* TiVGe4 (F222), (110) surface, 8.5 Å film: r²SCAN (remark: doubtful) work function 4.06 eV
* BeO (P42/mnm), (001) surface, 12.1 Å film: Tersoff (force field) surface energy 1.57 J/m2